Na3AlP2 in #72, (010) surface plane, top layer Na, then P, from the bulk band edges
functional: DFT-r2SCAN
VBM depth below vacuum: 2.8 eV

BaNb2O3(PO4)2 in R-3c, (10-14) surface, ending in O over O, O and Nb, from the bulk band edges
functional: DFT-r2SCAN
VBM depth below vacuum: 9.3 eV